Task: estimate the PBEsol result for Si: the Si(001) surface with 2 Ge, 1 Si and 2 H added, structure a2da1b.
Answer: ΔE vs. initial structure 0.57 eV

Task: estimate the PBEsol result for HfO2: polar orthorhombic HfO2 with 1 N, 1 Zr and 3 H added, and 1 Hf and 1 O removed, in charge state +2, structure 7a690e.
Answer: ΔE vs. initial structure 0.01 eV